compound & case & method & remark & result \\
\hline
reaction MoCp(CO)2(NO)* → MoCp(CO)(NO)* + CO* on Mo(111) & - & optB88-vdW//rev-vdW-DF2 & this method puts whole depositions too far uphill & reaction energy relative to isolated adsorbed species, without coadsorbate interactions -0.26 eV \\
bare GaN(10-10) & etch step Br2(g) → Br (on 1 Ga) + Br (on 1 N) (Br2 breaking its Br-Br bond), 0.99 nm² cell & transition-state theory on rev-vdW-DF2//r²SCAN+rVV10 & not checked against measurements; a lower path may exist & log10 of the rate constant in s⁻¹ for passage from the adsorbed state through the TS at 25 °C 10.8; log10 of the rate constant in s⁻¹ for passage from the adsorbed state through the TS at 250 °C 11.5; log10 of the rate constant in s⁻¹ for passage from the adsorbed state through the TS at 600 °C 11.8 \\
(100) surface of β-ZrF$_{4}$ & top Zr atom (originally bonded to 6 F) carrying 1 tfac (the surface has 1 F fewer; tfac = trifluoroacetylacetonate), periodic surface cell, 1.54 nm² in area & r²SCAN+rVV10 & - & Bader charge q of the zirconium atom 2.86 e; Q$_{Bader}$(ligands, total) -0.54 e; outward displacement Δz of the zirconium atom 0.03 angstrom; shortest Zr–surface bond length 2.05 angstrom; number of surface bonds retained by the Zr atom 5 \\
m-HfO$_{2}$ & interstitial Au atom, charge 0, spin 1/2, about C1 symmetry, nucleus: O with 3 Hf at 2.08 to 2.12 Å, 2.65 Å from the atom with the most spin & HSE06 & this charge is never the stable one & smallest-magnitude principal value of the ¹⁷O hyperfine tensor -12.9 MHz; ¹⁷O principal hyperfine coupling constant (middle by magnitude) -13.1 MHz; largest-magnitude principal value of the ¹⁷O hyperfine tensor -26.6 MHz; A$_{iso}$^core(¹⁷O) 3.39 MHz \\
a-In$_{2}$O$_{3}$ & O vacancy (charge +1; the missing O was bonded to 4 In; nearest metals In at 2.0 Å, In at 2.2 Å, In at 2.3 Å, In at 2.7 Å and In at 3.4 Å) & LAK on r²SCAN geometries & not checked against measurements; a learned potential made the glass; it may ionize in a larger cell; this form is never the stable one in HSE06 & RMS field spread σ$_{B}$ of the whole In, Ga and H EPR hyperfine pattern about its center of gravity 200.8 mT; root-mean-square width of the entire electron spin resonance spectrum arising from indium, gallium and hydrogen hyperfine interactions (neglecting the nucleus that broadens it most) 88.7 mT; spin delocalization (participation ratio, fraction of the ~180-atom cell) 0.076 \\
trimethylsiloxy-functionalized α-cristobalite SiO$_{2}$(101) (2.4 OSiMe3 and 2.4 OH per nm²) with adsorbed SiCl$_{4}$ & non-dissociative adsorption, θ = 0.61 nm⁻² & r²SCAN+rVV10 & distant slab atoms move, so it may depend on the cell's size; one of several forms of this termination & shortest non-bonded adsorbate Cl to surface O distance 3.09 angstrom; largest adsorption-induced change in Si-Cl bond length 0.006 angstrom \\
amorphous Al2O3 with 7.2 OH per nm² & reaction [C2F3O2]* + MoO2Cl2 → Cl* + [C2F3O2]MoO2Cl* at a full inhibitor layer of CF3COOH (bound by CF3COOH + OH* → C2O2F3* + H2O; 3.6 per nm²), less one molecule per cell,, 1.11 nm² cell & optB88-vdW//r²SCAN+rVV10 & not checked against measurements; one patch of a glass that a learned potential made; the slab has a lower form & E$_{TS}$ − E(separated reactants) 0.46 eV; barrier height measured from the adsorbed state 1.62 eV \\
clean m-ZrO$_{2}$($\bar{1}$11) & Hf atom (in C9H24HfN3; bonded to 3 N, and to 3 O of the surface) of the adsorbed product of the step Hf(NEtMe)4 → Hf(NEtMe)3* + NEtMe*, adsorbed at a surface density of 0.75 × 10¹⁴ per cm² & HSE06 ΔSCF on r²SCAN+rVV10 geometries & not checked against measurements; the product may have lower forms; less sure for a transition metal in a compound & Hf 4f7/2 binding energy shift relative to Hf bonded to 4 N in gas-phase Hf(NEtMe)4 1.04 eV \\